First-principles data

Within LAK on r2SCAN geometries, an O atom (bonded to 3 Ga; 2.75 Å from the defect) at an O vacancy (charge +2; the missing O was bonded to 2 Ga and 2 Zn; nearest metals Zn at 2.1 Å, Ga at 2.3 Å, Ga at 2.4 Å, Zn at 2.4 Å and Ga at 2.9 Å) in InGaZnO4 (amorphous, low density, 5.53 g/cm³) (remark: such values missed their lab check; a learned potential made the glass) is found to have a ¹⁷O quadrupolar coupling constant C_Q of 5.43 MHz.
Within HSE06 on r2SCAN geometries, an O atom (bonded to 4 Zn; 2.89 Å from the defect) at interstitial H (charge -1; as H on metal; nearest metals Zn at 1.7 Å, In at 2.0 Å, In at 2.8 Å, In at 3.0 Å and Zn at 3.1 Å) in In-Ga-Zn oxide (amorphous, 5:1:6 metal atomic ratio) (remark: such values missed their lab check; a learned potential made the glass; usually not the lowest form at this charge; the sign means little, as η is near 1) is found to have a ¹⁷O quadrupolar coupling constant C_Q of -0.65 MHz.